## wurtzite GaN alloyed with Mg and Sn at 16.7% and 16.7% of the cation sites, respectively, no applied stress, one quasirandom Ga32Mg8Sn8N48 supercell, single-domain homogeneous reversal by way of the h-BN-type structure
DFT-LDA results
remark: not checked against measurements
switching barrier Eb: 339.7 meV per formula unit
reaction energy of polarization switching, E_final − E_initial, without dopant rearrangement: -1.6 meV per formula unit
½ΔP on switching, c-axis component: 128.4 μC/cm2